DFT results

* In$_{3}$Ga$_{5}$Te$_{2}$Se$_{2}$S$_{4}$ (P3m1, No. 156): PBE+D3(BJ) (remark: doubtful: the cell and its end members may not have kept one structure) energy of mixing from In4TeSeS2 and Ga4TeSeS2 in the P3m1 structure 27.59 meV/atom